DFT results

crystal, symmetry, system, method, result, experiment
Ba6ZrSe2S6, Fm-3m, -, r2SCAN meta-GGA, mass per unit volume 4.079 g/cm³; average nearest-neighbour interatomic distance 2.933 Å; lattice constant a 12.72 Å; mean nearest-neighbour distance of S 2.650 Å; mean nearest-neighbour distance of Se 3.181 Å, -
NiAg3, "Pm-3m, cubic", -, r2SCAN meta-GGA, mass per unit volume 10.22 g/cm³; average nearest-neighbour interatomic distance 2.800 Å; lattice constant a 3.960 Å; Ag-site bond length averaged over the 12 nearest neighbours 2.800 Å, -
AuSn2In, I-4m2, -, r2SCAN meta-GGA, mass per unit volume 9.496 g/cm³; average nearest-neighbour interatomic distance 3.191 Å; lattice constant a 4.740 Å; c lattice constant 8.548 Å; Sn-site bond length averaged over the 12 nearest neighbours 3.245 Å, -
NbPdS2, "R-3m, rhombohedral", -, GGA-PBEsol, mass per unit volume 6.383 g/cm³; average nearest-neighbour interatomic distance 2.310 Å; lattice constant a 3.194 Å; c lattice constant 23.27 Å; Nb-site bond length averaged over the 6 nearest neighbours 2.451 Å, -
MgAl2O4 spinel, "Fd-3m, cubic", -1% strain applied along the [110] axis, r2SCAN meta-GGA, mass per unit volume 3.594 g/cm³; average nearest-neighbour interatomic distance 1.915 Å; shortest O nearest-neighbour distance 1.910 Å; largest O–ligand distance in the first coordination shell 1.940 Å; ⟨ε_⊥⟩ 0.262 %, "unstrained MgAl2O4 (spinel, Fd-3m): density = 3.6 g/cm³ (298 K)"
YZrZnCd, "I4/mmm, tetragonal", -, r2SCAN meta-GGA, mass per unit volume 6.732 g/cm³; average nearest-neighbour interatomic distance 3.010 Å; lattice constant a 4.986 Å; c lattice constant 14.21 Å; average bond length from Zn to its 9 closest atoms 3.084 Å; average bond length from Cd to its 9 closest atoms 3.082 Å, -
Rb2PtF4Cl2, "I4/mmm, tetragonal", -, r2SCAN meta-GGA, mass per unit volume 4.603 g/cm³; average nearest-neighbour interatomic distance 2.303 Å; lattice constant a 6.714 Å; Rb-site bond length averaged over the 12 nearest neighbours 3.233 Å, -
ScPO4, "Cmmm, orthorhombic", -, r2SCAN meta-GGA, mass per unit volume 4.060 g/cm³; average nearest-neighbour interatomic distance 1.760 Å; lattice constant a 6.203 Å; b-axis lattice constant 6.586 Å; c lattice constant 2.801 Å; P-site bond length averaged over the 6 nearest neighbours 1.751 Å, "ScPO4 (tetragonal, I41/amd): density = 3.7 g/cm³"
Cs3LaY2S6, "Cm, monoclinic", -, r2SCAN meta-GGA, mass per unit volume 4.125 g/cm³; average nearest-neighbour interatomic distance 2.958 Å; lattice constant a 7.201 Å; b-axis lattice constant 12.47 Å; c lattice constant 8.488 Å; β (conventional cell) 106.4 degrees, -
A15 Mo3Sn, Pm-3n, +0.8% biaxial strain in the (110) plane, r2SCAN meta-GGA, mass per unit volume 10.12 g/cm³; average nearest-neighbour interatomic distance 2.624 Å; shortest Sn nearest-neighbour distance 2.838 Å; largest Sn–ligand distance in the first coordination shell 2.865 Å; out-of-plane strain ε_⊥ for the (110) orientation -0.656 %, -
CuAl3, "Pm-3n, cubic", -, r2SCAN meta-GGA, mass per unit volume 4.038 g/cm³; average nearest-neighbour interatomic distance 2.531 Å; lattice constant a 4.916 Å; Cu-site bond length averaged over the 12 nearest neighbours 2.748 Å, -
Cu2MgSiS3Te, "Cm, monoclinic", -, r2SCAN meta-GGA, mass per unit volume 4.066 g/cm³; average nearest-neighbour interatomic distance 2.276 Å; lattice constant a 7.913 Å; b-axis lattice constant 7.870 Å; c lattice constant 6.512 Å; β (conventional cell) 125.7 degrees, -
MgCd3S4, "P3m1, trigonal", -, r2SCAN meta-GGA, mass per unit volume 4.112 g/cm³; average nearest-neighbour interatomic distance 2.509 Å; lattice constant a 4.129 Å; c lattice constant 13.40 Å; S-site bond length averaged over the 4 nearest neighbours 2.524 Å, -
Ti6Al2As, P-62m, -, r2SCAN meta-GGA, mass per unit volume 4.619 g/cm³; average nearest-neighbour interatomic distance 2.646 Å; lattice constant a 7.215 Å; c lattice constant 3.318 Å; Al-site bond length averaged over the 9 nearest neighbours 2.743 Å, -
La3RhAl3Sn2, "P-62m, hexagonal", -, r2SCAN meta-GGA, mass per unit volume 6.235 g/cm³; average nearest-neighbour interatomic distance 2.899 Å; lattice constant a 7.533 Å; c lattice constant 4.542 Å; La-site bond length averaged over the 11 nearest neighbours 3.376 Å, -
W3RhAl4, Cmmm, -, r2SCAN meta-GGA, mass per unit volume 10.72 g/cm³; average nearest-neighbour interatomic distance 2.609 Å; lattice constant a 6.760 Å; b-axis lattice constant 8.263 Å; c lattice constant 4.228 Å; W-site bond length averaged over the 8 nearest neighbours 2.708 Å, -